First-principles data

C2N2O6S2 (C2/c) was studied in r²SCAN+D3(BJ) (remark: doubtful), where its mean electron effective mass equals 4.39 electron masses. cubic tungsten trioxide (under 20 GPa pressure) was studied in GLLB-SC (remark: doubtful), where its mean electron effective mass equals 0.34 electron masses. Experimentally, WO3 (P21/c) at ambient pressure has an electron mass of 0.9 m_e (298 K, approximate value). Within DFT-LDA, wurtzite-stannite Cu2MgS4Si ((100) in-plane biaxial strain of +1.5%) is found to have a mean electron effective mass of 0.23 electron masses. Within GAM, monoclinic zinc tungstate (ε_biax = +2% in the (010) plane, all other strains zero) is found to have a mean electron effective mass of 1.64 electron masses. HgPbSe2 (P3m1, #156) was studied in r2SCAN meta-GGA, where its mean electron effective mass equals 0.15 electron masses. Within r²SCAN+D3(BJ), selenium (C222_1, #20) (-1% [010] uniaxial strain) (remark: doubtful: it relaxed to a cell whose proportions differ from the given one's by over 8%) is found to have a mean electron effective mass of 0.63 electron masses. Al6SSe5 (P3m1, #156) (ε_biax = +3% in the (0001) plane, all other strains zero) was studied in r²SCAN+D3(BJ), where its mean electron effective mass equals 0.49 electron masses. ferroelectric LiTaO3 (R3c) (+2% uniaxial strain along [1-100]) was studied in HSE06 hybrid DFT (remark: doubtful), where its mean electron effective mass equals 0.85 electron masses. Within HSE06+D3, neon (Fm-3m, #225) is found to have a mean electron effective mass of 0.77 electron masses. When Ne (solid, Fm-3m) is measured, the electron mass is 0.5 m_e (from Wannier series of methyl iodide impurity, impurity absorption spectra). Al2Cu2GeO6 (C2/m, #12) was studied in r2SCAN meta-GGA, where its mean electron effective mass equals 0.61 electron masses. Within DFT (PBEsol), Cu2Se3Si (P2_1/c, #14) (ε_biax = +1.5% in the (001) plane, all other strains zero) is found to have a mean electron effective mass of 0.11 electron masses. C26H8Br2F14N2O4 (P-1, #2) (under 1 GPa pressure) was studied in rVV10, where its mean electron effective mass equals 2.13 electron masses. gallium(III) sulfide (Cm, #8) was studied in GLLB-SC, where its mean electron effective mass equals 0.38 electron masses. Cl2FSn (I4/mmm, #139) was studied in MVS, where its mean electron effective mass equals 0.33 electron masses. nitrogen (C2/c, #15) (under 4 GPa pressure) was studied in GLLB-SC (remark: doubtful: the differences between the cells may be largely numerical noise or rounding), where its mean electron effective mass equals 1.68 electron masses. AgHBr2 (I4/mcm) was studied in r2SCAN meta-GGA, where its mean electron effective mass equals 0.24 electron masses. Within DFT (PBEsol), magnesium metasilicate (P2_1/c, #14) (ε_biax = +3% in the (100) plane, all other strains zero) is found to have a mean electron effective mass of 0.42 electron masses. Within r2SCAN meta-GGA, double perovskite O6SbSr2Y (under 8 GPa pressure) is found to have a mean electron effective mass of 0.53 electron masses. Al8P5Bi3 (Amm2) was studied in HSE06 hybrid DFT, where its mean electron effective mass equals 0.29 electron masses. Within LDA+SOC, Na2Se (Pn-3m) (on the lattice of Ag2Se) is found to have a mean electron effective mass of 0.23 electron masses. KPb2Rb3Zn2 (Pm, #6) ((001) in-plane biaxial strain of -1.5%) was studied in r2SCAN meta-GGA (remark: doubtful), where its mean electron effective mass equals 0.38 electron masses. Within r²SCAN+rVV10, C4H8N2O2Se (P-1, #2) (-1.5% [010] uniaxial strain) (remark: doubtful) is found to have a mean electron effective mass of 3.86 electron masses. Within DFT (PBEsol), C6N6Na2Pt (P-31m, #162) (ε_biax = +1.5% in the (0001) plane, all other strains zero) is found to have a mean electron effective mass of 3.01 electron masses. Within DFT (PBEsol), Mg5Pb2S4Se3 (R3m, #160) (fixed Hg2Mg5S4Se3 cell) is found to have a mean electron effective mass of 0.81 electron masses. HfMo2S8 (P-3m1, #164) was studied in rVV10, where its mean electron effective mass equals 0.81 electron masses. Within DFT-LDA, C16H12N2O8PtS4 (P-1, #2) (under 4 GPa pressure) is found to have a mean electron effective mass of 1.04 electron masses. Within BEEF-vdW, CCl3F3Si (C2/m) (at 2 GPa) is found to have a mean electron effective mass of 2.10 electron masses. AlScTe3 (Cmc2_1, #36) was studied in TASK, where its mean electron effective mass equals 0.87 electron masses. MgMo5S8 (F-43m) was studied in r2SCAN meta-GGA (remark: doubtful: the gap is so narrow that the bands may be inverted), where its mean electron effective mass equals 0.82 electron masses. C10H4Cl2N2S (P-1, #2) (under 6 GPa pressure) was studied in r2SCAN meta-GGA (remark: doubtful), where its mean electron effective mass equals 1.34 electron masses. AsBaFMgO4 (C2/c, #15) was studied in r2SCAN meta-GGA, where its mean electron effective mass equals 0.47 electron masses. Ag2AlBr6Na (Fm-3m, #225) was studied in HSE06 hybrid DFT, where its mean electron effective mass equals 0.35 electron masses.